Computed values

ordered InP0.2As0.8(100) surface (Imm2, no. 44), 6.4 Å film by HSE → calculated band gap 1.07 eV
Hf2GaN (R-3m), Pb substituting for Hf, 1 in 14 by GGA-PBEsol → substitution energy 3.33 eV